- pair of bare Ru(0001) and, as its reference, amorphous HfO2 with 6.7 OH/nm², initial uptake of (cyclopentadienyl)tris(dimethylamido)hafnium after the inhibitor (dimethylamino)trimethylsilane (100 Pa; a layer with a one-molecule gap in each cell wherever it stays), P_prec = 10 Pa: transition-state theory on optB88-vdW//r2SCAN+rVV10 (no better than guessing on published processes) (remark: r2SCAN+rVV10 missed its lab check on sticking probabilities; first steps on ideal surfaces, not a film's selectivity; one patch of a glass that a learned potential made; this approach missed its lab check on selectivity; uptake on HfO2 is rough) log10 of the Ru(0001)/HfO2 uptake rate ratio at 250 °C 5.6
- bare monoclinic ZrO2(-111), etch step *ZrBr + HBr(g) → *ZrBr-Br + H (on 1 O) (HBr splitting its H-Br bond; once the site has reacted with 1 HBr), 1.33 nm² cell: RPBE//r2SCAN+rVV10 (remark: not checked against measurements; a barrierless path may exist; a higher saddle may lie on the way; the saddle covers only a later part of the step) barrier height above an intermediate 0.57 eV, transition-state energy vs. reactants at infinite separation -0.02 eV
- silicon (Si), As_Si–F_i complex, charge +1, spin 1/2, about Cs symmetry, nucleus: Si with 4 Si at 2.34 to 2.35 Å, 5.59 Å from the atom with the most spin: HSE06 (remark: this charge is never the stable one; probably depends on the cell's size) atomic spin population (Voronoi partitioning) 0.013 electrons, local s-channel spin population (PAW-sphere projection) 0.002 electrons, l = 1 component of the spin population in the atom's PAW sphere 0.003 electrons
- surface-bound Mo(CO)6 on (10-11)-oriented hexagonal MoSi2 with silicon termination: rev-vdW-DF2 (remark: this method missed its lab check on binding energies) adsorption Gibbs free energy ΔG_ads(T, p) at T = 200 °C and p = 10 Pa, harmonic approximation 0.85 eV, adsorption Gibbs free energy ΔG_ads(T, p) at T = 300 °C and p = 10 Pa, harmonic approximation 1.10 eV, adsorption Gibbs free energy ΔG_ads(T, p) at T = 400 °C and p = 10 Pa, harmonic approximation 1.34 eV
- 4H-SiC (space group P63mc), O on C's site next to a vacancy of Si, 4H polytype, charge -1, spin 1/2, on the hexagonal site of C and the quasi-cubic site of Si, about C1 symmetry, nucleus: C with 3 Si at 1.78 to 1.80 Å, 3.33 Å from the atom with the most spin: HSE06 smallest-magnitude principal value of the ¹³C hyperfine tensor 15.6 MHz, middle principal component of the carbon-13 HFC tensor (ordered by magnitude) 15.8 MHz, largest-magnitude principal component of the carbon-13 HFC tensor 29.2 MHz, core spin-polarisation contribution to the ¹³C Fermi contact term -4.57 MHz
- e + IrOF4 → O + IrF4+ + 2e (dissociative ionization, gas phase): PBE0-D3(BJ)//ωB97X-D3(BJ) (remark: not checked against measurements; a ground state's spin is unsure) thermodynamic energy threshold E_thr at 0 K 14.62 eV
- Cl adatom on Ni/Si-terminated NiSi(111): rev-vdW-DF2 (remark: this method missed its lab check on binding energies) adsorption Gibbs free energy ΔG_ads(T, p) at T = 200 °C and p = 10 Pa, harmonic approximation -2.85 eV, adsorption Gibbs free energy ΔG_ads(T, p) at T = 300 °C and p = 10 Pa, harmonic approximation -2.65 eV, adsorption Gibbs free energy ΔG_ads(T, p) at T = 400 °C and p = 10 Pa, harmonic approximation -2.45 eV
- F-43m phase of SiGe with Ga-for-Si substitution at 6.25% of the Si positions (doping level 1.5×10²¹ cm⁻³), ordered alloy, neutral dopants in a periodic supercell, undoped r2SCAN lattice parameters, without SOC: LAK on r2SCAN geometries (remark: the same calculation in HSE06 missed its lab check) hole conductivity effective mass 0.361 m₀, unscreened Drude plasma energy 2.37 eV
- α-cristobalite SiO2(101) with 4.9 Q3 silanols per nm², etch step (*NH)3SiF + H(g) → (*NH)2SiHF + *NH• (H• breaking the Si-N back bond, from the Si side; NH in place of three of the site's O neighbours), simulation cell with a 1.63 nm² cross-section parallel to the surface: RPBE//r2SCAN+rVV10 (remark: not checked against measurements) pre-reaction adsorption energy, negative for a bound state 0.08 eV, E_rxn at the lowest-energy site found, separated reactants → product 1.02 eV
- the reaction Al(CH2CHCH2)(C2H5)2* → Al(C2H5)2* + CH2CHCH2* on Al/Rh-terminated RhAl(110): harmonic transition-state theory on optB88-vdW//rev-vdW-DF2 (remark: the same calculation in rev-vdW-DF2 missed its lab check on barriers) decadic logarithm of the forward rate coefficient in s⁻¹ at 200 °C 10.7, decadic logarithm of the forward rate coefficient in s⁻¹ at 300 °C 11.1, decadic logarithm of the forward rate coefficient in s⁻¹ at 400 °C 11.5, log10 of the reverse rate coefficient in s⁻¹ per surface site at 300 °C, for unit coverages of the reacting species 7.5, log₁₀ of the surface reaction probability per collision from the gas phase at 300 °C 0.0
- reaction CH2C(C)C(C)CH2O* + O* → CH2C(C)C(C)CHO* + OH* on the Ru(0001) surface: harmonic transition-state theory on RPBE//rev-vdW-DF2 log10(kf/s⁻¹) at 200 °C, per site at unit coverages -3.5, log10(kf/s⁻¹) at 300 °C, per site at unit coverages -0.5, log10(kf/s⁻¹) at 400 °C, per site at unit coverages 1.6, log10 of the reverse rate coefficient in s⁻¹ per surface site at 300 °C, for unit coverages of the reacting species 2.4
- amorphous InGaZnO4 of low density (4.75 g/cm³), In atom (bonded to 5 O; 3.02 Å from the defect) at an O vacancy holding one H (charge +1; as H on metal; the missing O was bonded to 3 In; nearest metals In at 2.2 Å, In at 2.2 Å, In at 3.0 Å, Zn at 3.2 Å and In at 3.7 Å): r2SCAN (remark: not checked against measurements; a learned potential made the glass; without the cell's charged background, about 0.2 eV higher per unit of positive charge; with the core hole its sign may differ) initial-state ΔBE(In 1s) vs. the In mean in the defect-free film 0.24 eV, initial-state indium 1s core-electron binding energy minus that of the same atom without the defect 0.22 eV
- gas-phase dissociative electron attachment e⁻ + GeMe(NH2) → GeMe⁻ + NH2: ωB97M-V//ωB97X-D3(BJ) (remark: not checked against measurements) thermodynamic energy threshold E_thr at 0 K 3.05 eV
- Cl adsorbed on clean Al(110), coverage 17.8 nm⁻², simulation cell with a 0.90 nm² cross-section parallel to the surface: r2SCAN+rVV10 (remark: a rebuilt layer, which a real surface needn't reach) total number of ruptured back bonds in the cell 26
- gas-phase reaction AlH2(NEt2) → AlH + HNEt2: transition-state theory on ωB97M(2)//PBE0-D3(BJ) (remark: not checked against measurements; the program warned about an electronic state) log10 of the HPL rate constant k∞ in s⁻¹ at 200 °C -18.2, log10 of the HPL rate constant k∞ in s⁻¹ at 300 °C -12.7, log10 of the HPL rate constant k∞ in s⁻¹ at 400 °C -8.8
- gaseous BCl2(acac), name: (acetylacetonato)dichloroborane: ωB97X-D3(BJ) shortest B–Cl bond length (central atom to ligand) 1.809 Å, maximum centre-to-ligand B–Cl distance 1.840 Å, central atom–ligand distance d(B–O) 1.498 Å, θ_Cl-B-Cl 114 degrees, smallest Cl–B–O bond angle 108 degrees, widest Cl–B–O angle 109 degrees
- gallium nitride (GaN), As_N–B_Ga complex, most stable configuration of each charge state: DD-r2SCAN (remark: not checked against measurements) (0/+1) level relative to the valence band maximum 0.86 eV, pressure derivative of the (+1/0) level position above the valence-band maximum -3 meV/GPa, pressure coefficient of the depth of the (+1/0) charge transition level below the conduction band edge 41 meV/GPa
- SiCl3I adspecies on the Si termination of NbSi2(10-12): rev-vdW-DF2 (remark: this method missed its lab check) adsorption energy E_ads (negative = bound) -0.57 eV, formation energy relative to HCl(g), SiH4(g), HI(g) and H2(g) -3.57 eV
- amorphous phase of In-Ga-Zn-O with 4:1:1 cation stoichiometry, O atom (bonded to 4 In; 2.81 Å from the defect) at interstitial H (charge -1; as a hydroxyl; nearest metals In at 2.4 Å, In at 2.4 Å, In at 2.5 Å, In at 2.9 Å and Ga at 3.0 Å): r2SCAN (remark: not checked against measurements; a learned potential made the glass; metals trap two of the electrons, and in HSE06 such forms are almost never as stable as charge +1; includes a lasting rearrangement of the glass; without the cell's charged background, about 0.2 eV higher per unit of positive charge; with the core hole its sign may differ) initial-state ΔBE(O 1s) vs. the O mean in the defect-free film -0.03 eV, initial-state oxygen 1s core-electron binding energy minus that of the same atom without the defect -0.19 eV
- an α-In2Se3-type monolayer of In2S3, at +1% biaxial strain, in a form with sixfold metals and the middle anion centred (AbCaB), on the polar form's lattice: r2SCAN+rVV10 (remark: not checked against measurements) relative energy (polar phase set to zero) 58.59 meV per 5-atom cell
- delta-AuSn (space group #194), (10-10) surface orientation, in-plane transport direction orthogonal to [-12-10], no grain boundaries, purely diffuse surface scattering: r2SCAN + a Boltzmann size-effect model (remark: not checked against measurements; its bulk resistivity comes from a calculation that missed its lab check) electrical resistivity as a 5 nm thin film at 295 K 27.8 μΩ·cm, electrical resistivity as a 10 nm thin film at 295 K 21.0 μΩ·cm, electrical resistivity as a 20 nm thin film at 295 K 17.2 μΩ·cm
- elementary step MoOBr3* + * → MoBr3* + O* on Mo(110): harmonic transition-state theory on rev-vdW-DF2 (remark: this method missed its lab check on barriers; a reactant or product has no intact minimum; further bonds break past the saddle) decadic logarithm of the forward rate coefficient in s⁻¹ at 200 °C 5.5, decadic logarithm of the forward rate coefficient in s⁻¹ at 300 °C 6.7, decadic logarithm of the forward rate coefficient in s⁻¹ at 400 °C 7.6
- Cl in place of one Si atom 2.8 Å below the Si/Ti-terminated C54-TiSi2(131) surface, axes a < b < c: r2SCAN+rVV10 on rescaled rev-vdW-DF2 geometries (remark: the same calculation in rev-vdW-DF2 missed its lab check on pure metals) Cl-for-Si substitutional energy with μ(Cl) = E(HCl, gas) − ½E(H2, gas) and μ(Si) = E(solid Si) per atom 1.79 eV, energy of the impurity at this site relative to the same kind of site 4.6 Å deep (negative means more stable here) 0.07 eV
- amorphous phase of In-Ga-Zn-O with 1:1:2 cation stoichiometry, In atom (neighbours O at 2.13, 2.16, 2.18 and 2.24 Å; nearest metal Zn at 3.23 Å; 1.96 Å from the defect) with the most spin in its sphere at an O vacancy (charge +1; the missing O was bonded to 2 In and 2 Zn; nearest metals Zn at 1.9 Å, In at 2.0 Å, In at 2.5 Å, Zn at 3.0 Å and Ga at 3.4 Å): r2SCAN (remark: a learned potential made the glass; this form is never the stable one in HSE06) l = 0 component of the spin population in the atom's PAW augmentation sphere 0.099 electrons, p contribution to the atom's net spin in its projector augmented-wave (PAW) sphere 0.075 electrons, d contribution to the atomic spin moment inside the PAW sphere 0.009 electrons